Simulation summary

- Ba3HfZr2P6 [C2/m]: DFT-PBEsol formation energy from the elements -1.19 eV/atom
- CrPd2Ag [P4/mmm], at 16 GPa: DFT-HSE06 density of states within about 0.2 eV of the Fermi energy 0.404 states/eV per atom, degree of spin polarisation around E_F 52.06 %, largest atomic spin magnetic moment 3.683 μB
- V3Mn3Sb2 [R32]: DFT-r2SCAN (remark: doubtful: a missing or small moment may come from starting with too little spin, or none) average volume per atom 13.7 A^3/atom
- CdAl2O4 (cadmium aluminate) [R3m]: r2SCAN+D3(BJ) formation energy from the elements -2.68 eV/atom [experiment: CdAl2O4 (phase not stated): formation enthalpy = -458.8 kcal/mol (298 K)]
- C6H13ClN2 [Cmc21], at 1 GPa: rVV10 lowest optical phonon frequency at Γ (imaginary shown as negative) 56.24 cm-1
- Rh5Pt [P-62m], using the Pd5Pt cell parameters: DFT-PBEsol density of states within about 0.2 eV of the Fermi energy 1.860 states/eV per atom, VRH shear modulus G 87.05 GPa, Young's modulus (Voigt–Reuss–Hill average) 229.4 GPa, c11 393.7 GPa, c12 127.6 GPa, c13 136.1 GPa
- Sr9Te2SeC9 [P-62m], on the lattice of Ca9Te2SeC9: rSCAN conduction-band effective mass 1.27 m_0
- Sr2PI [R-3m], using the Sr2AsI cell parameters: RS-DDH calculated band gap 2.93 eV
- orthorhombic-II hafnia, [010] axis strained uniaxially by -1%: DFT-HSE06 strong optical absorption onset E_onset at 10 μm⁻¹ 6.633 eV, power reflection coefficient at 589 nm 14.40 %, real part of the complex refractive index at 589 nm 2.223, extinction coefficient k at 589 nm 0.000, real part of the complex refractive index at 193 nm 2.844, extinction coefficient k at 193 nm 0.107 [experiment: unstrained HfO2 (phase not stated): refractive index = 1.95 (infrared)]
- WSn2S6 [R-3]: DFT-HSE06 (remark: doubtful: it includes the strain energy of another functional's geometry) formation energy from the elements -0.40 eV/atom
- CoRhAs2 [P2_1/m]: DFT-r2SCAN density of states within about 0.2 eV of the Fermi energy 0.580 states/eV per atom, VRH shear modulus G 77.08 GPa, Young's modulus (Voigt–Reuss–Hill average) 201.1 GPa, ν_H 0.304, longitudinal acoustic velocity (polycrystalline average) 5.516 km/s, isotropic aggregate V_S 2.926 km/s
- Sc2Cu2Al [P4/mbm]: PET-MAD-S 1.6 (machine-learned potential) (remark: without LO-TO splitting) highest phonon wavenumber at q = 0 (without LO–TO splitting) 257 cm-1
- Cs2La2TeSe3 [P3m1]: B3LYP calculated minimum direct band gap 3.354 eV
- Ag2CoGeSe4 [Pmn2_1]: HISS (remark: not the ground state) average volume per atom 24.8 A^3/atom
- YAg2Ga2 [I4/mmm], at 10 GPa: SCAN+rVV10 density of states within about 0.2 eV of the Fermi energy 0.469 states/eV per atom
- Pt2CoRu5Al8 [I4/mmm]: DFT-r2SCAN average volume per atom 13.3 A^3/atom